Calculated properties

formula	space group	functional	compression modulus [GPa]
Ca3CdO4	Pm-3m	DFT-PBEsol	121
Pt3Zn5	Cmmm	DFT-PBEsol	175